Simulation summary

Na3POS3 (Cmc21), (010) surface, ending in Na2S over NaS2, from the bulk band edges
functional: HSE06
ionisation energy: 5.83 eV